Formula, System, Functional, Remark, Substitution energy [eV]
rhombohedral CdSnO₃, "Br_{O}, 1 of 24 replaced", HSE06 hybrid DFT, doubtful: it includes the strain energy of another functional's geometry, 3.83